Calculated properties

## NiPtAl4 (No. 59), superlattice with a 2 + 2 repeat
SCAN+rVV10 results
E_f: -0.83 eV atom⁻¹

## SnZnTe2 (P63mc)
rev-vdW-DF2 results
E_f: -0.23 eV atom⁻¹